SnHfS2Se2, sheet by r²SCAN -> ionization energy 6.26 eV
Ge2Bi2Se5, sheet, +0.5% biaxial strain in its plane by r²SCAN -> ionization energy 5.66 eV
SnS, sheet by r²SCAN (remark: doubtful: it relaxed to a cell whose proportions differ from the given one's by over 8%) -> ionization energy 5.01 eV
Sb2Te3, sheet by r²SCAN -> ionization energy 4.98 eV